Calculated properties

According to DFT-PBEsol, triclinic Cd1 Ga2 S3 Se1 [P1] has a mean electron mass of 0.19 electron masses. At the DFT-r2SCAN level, rhombohedral NaBiSn2O6 (sodium bismuth tin oxide) [R3] shows a mean electron mass of 0.74 electron masses. According to GLLB-SC, Li4NCl [R-3m] (+1% biaxial strain in the (0001) plane, other dimensions held) (remark: doubtful) has a mean electron mass of 0.46 electron masses. According to DFT-r2SCAN, orthorhombic Al1 In1 P1 Sb1 [Pmc21] has a mean electron mass of 0.16 electron masses. At the DFT-r2SCAN level, trigonal strontium metaniobate [P-31m] (remark: doubtful) shows a mean electron mass of 1.66 electron masses. According to DFT-r2SCAN, monoclinic LaYPd2O5 (lanthanum yttrium palladium oxide) [Pm] has a mean electron mass of 1.40 electron masses. According to MS1, orthorhombic B2 Ga3 P5 [Imm2] has a mean electron mass of 0.32 electron masses. According to rMGGAC, orthorhombic Na2AgCl3 (sodium silver chloride) [Immm] has a mean electron mass of 0.43 electron masses. At the DFT-r2SCAN level, orthorhombic Cs4AuBr3 (cesium gold bromide) [Cmmm] shows a mean electron mass of 0.64 electron masses. At the MS-PBEl level, trigonal Li2 Nb2 O1 Se3 [P3m1] shows a mean electron mass of 0.59 electron masses. At the DFT (LDA) level, CaCd2Zn2Te5 [Imm2] shows a mean electron mass of 0.10 electron masses. At the DFT-r2SCAN level, tetragonal CaPbN2 (calcium lead nitride) [I-42d] shows a mean electron mass of 0.26 electron masses.